When tetragonal ScGeSe(100) surface in No. 129 (11.0 Å slab) is calculated with r2SCAN+rVV10, the calculated band gap is 0.00 eV.
We ran HSE12s on trigonal Ti₂AgAl₃ in No. 156 and found that its calculated band gap is 0.00 eV.